Computed values

1. non-polar orthorhombic (Pbcn) HfO2 with La on 6.25% of the cation sites, compensating vacancies on 1.56% of the O sites and uncompensated vacancies on 1.56% of the O sites, stress-free, one quasi-random Hf30La2O62 cell: HSE06 on r2SCAN+rVV10 geometries (remark: not checked against measurements) relative energy with respect to the ferroelectric Pca2_1 phase 17.7 meV per formula unit
2. Ti-doped antipolar orthorhombic Pbca Hf₀.₂₅Zr₀.₇₅O₂ with 3.12% of the cation sites occupied by Ti, fully relaxed, single Zr₂₄Hf₇TiO₆₄ SQS: LDA (remark: not checked against measurements) relative energy with respect to the ferroelectric Pca2_1 phase -13.7 meV per formula unit